First-principles data

formula	symmetry	system	theory	remark	result	experiment
Li2TlBiBr6	R-3	-	PBEsol	-	Debye temperature from elastic constants 133.4 K	-
Nb2H	C222	-	SOGGA	-	incompressibility 192 GPa	-
Se4O9	R-3	-2% biaxial strain in the (0001) plane	r2SCAN+D3(BJ)	-	mean atomic volume 12.2 Å³ per atom	-
K3AlP2	Ibam, #72	+1.6% biaxial strain in the (001) plane	HSE06	-	calculated minimum vertical band gap 1.468 eV	-
MgZnZr2Bi2	Imma, #74	-	optPBE-vdW	-	density of states N(E) averaged over approximately EF ± 0.4 eV 0.496 states/eV per atom; mixing enthalpy with respect to P4/nmm MgZrBi and P4/nmm ZnZrBi 7.140 meV atom⁻¹	-
Ti2Os	P-3m1, #164	-	SevenNet-l3i5 (machine-learned potential)	-	mean atomic volume 15.4 Å³ per atom	-
Ba3In2As2P2	C2, #5	-	PBEsol	-	calculated band gap Eg 0.95 eV	-
AgHg2InTe4	I-42m, #121	-	r2SCAN	-	highest zone-center phonon frequency of the computed cell 160.6 1/cm	-
Au3GaAlSb5	R3m	on the lattice of In3GaAlSb5	r2SCAN	without LO-TO splitting	highest optical phonon frequency at Γ 267 1/cm	-
MnO	Cmc21	-	PBEsol	-	calculated density 4.921 g/cm³; avg. NN distance rNN 1.975 Å; a 3.306 Å; length of lattice vector b 5.302 Å; cell length c 5.463 Å; average nearest-neighbor distance at the 4-coordinate Mn site 1.988 Å	MnO (cubic, Fm-3m): density 5.37 g/cm³ (298 K)
HgScAu2Si2	Amm2	-	r2SCAN	-	density of states N(E) averaged over approximately EF ± 0.4 eV 0.274 states/eV per atom	-
Cd4SnSe3Te2	R3m, #160	-	TM	doubtful: it includes the strain energy of another functional's geometry	ΔEf -0.40 eV/atom	-
Ba2WO4	I4/mmm	-	PBEsol	-	lowest optical-branch frequency at the BZ center (negative for an imaginary mode) 91.46 1/cm	-
Zr2WIn	P4/mmm, #123	-	HSE06	-	calculated band gap Eg 0.00 eV	-
Sr2MnO3	Immm	+1% uniaxial strain along [010]	HSE06	doubtful: the k-mesh, or the interpolation on it, may be too coarse	net magnetization 0.61 Bohr magnetons per atom	-
CdZn4SSe4	I-4m2, #119	-	r2SCAN	-	static εr 9.6	-